First-principles data

a free-standing (011) film of 8 cation layers cut from polar orthorhombic (Pca21) Hf0.5Zr0.5O2, polar axis c, Hf and Zr in alternate planes, at -1.5% biaxial strain, bare, faces named by its polarization as cut | r²SCAN+rVV10 (remark: not checked against measurements; the film left that phase as it relaxed, and what it became depends on the search) | average metal–oxygen bond distance for O bonded to 3 cations at the negatively poled surface: 2.13 Å | average net Bader charge of O with 3 cation neighbors at the P− surface: -1.31 e
a free-standing (110) film of 8 cation layers cut from polar orthorhombic (Pca21) ZrO2, polar axis c, with 2 × (O replaced by 2 F) on each face per 37 Å² cell | r²SCAN+rVV10 (remark: not checked against measurements) | average bond length of 3-fold coordinated surface O: 2.09 Å | average Bader charge of 3-fold coordinated surface O: -1.31 e